Calculated properties

hexagonal rubidium telluride [P63/mmc], under 1.5 GPa; PBE; mean electron mass 0.24 electron masses
Ba2SnTiO6 [P4/mmm], +1% biaxial strain in the (110) plane; PBE; mean electron mass 0.28 electron masses
h-tungsten trioxide [P6/mmm], under 1.5 GPa; PBEsol; mean electron mass 0.24 electron masses [expt.: WO3 (P21/c) at ambient pressure: electron mass = 0.9 m_e (298 K, approximate value)]
hexagonal GeSi2C3 [P63mc]; GLLB-SC; mean electron mass 0.47 electron masses
monoclinic GaAlO3 [Cm], +1.6% biaxial strain in (001), no Poisson relaxation; vdW-DF-C09; mean electron mass 0.29 electron masses
tetragonal Hg2BeSeTe2 [I-4m2]; rSCAN (remark: doubtful: the gap is so narrow that the bands may be inverted); mean electron mass 0.04 electron masses
alpha-quartz SiO2 [P3221], +2% uniaxial strain along [0001]; GLLB-SC; mean electron mass 0.55 electron masses [expt.: SiO2 (amorphous): electron mass = 0.5 m_e (film, tunnelling effective mass, thermally grown thin oxide, Fowler-Nordheim tunnelling)]
cubic GeTiO3 [Pm-3m]; RPBE (remark: doubtful); mean electron mass 0.63 electron masses